| crystal | case | theory | remark | initial-state O 1s binding-energy shift (relative to its element's mean in the defect-free film) [eV] | initial-state O 1s binding-energy shift (relative to the same atom without the defect) [eV] |
|---|---|---|---|---|---|
| amorphous-phase InGaZnO4 | O atom (bonded to 1 In and 2 Zn; 1.57 Å from the defect) at interstitial H (charge +1; as a hydroxyl; nearest metals Zn at 2.3 Å, Zn at 2.3 Å, Zn at 2.6 Å, Zn at 2.6 Å and In at 2.8 Å) | DFT (r2SCAN) | not checked against measurements; a learned potential made the glass; without the cell's charged background, about 0.2 eV higher per unit of positive charge; with the core hole its sign may differ | 0.10 | 0.41 |